Crystal, Space group, Theory, Bulk modulus B0 [GPa]
EuAuAg, C2/m, SevenNet-l3i5 (machine-learned potential), 55
Cu7Tl, Fm-3m, GGA-PBEsol, 143
Fe3Pt, Immm, PET-OMat-S (machine-learned potential), 161
Ta2CuCS2, P3m1, SevenNet-0 (machine-learned potential), 149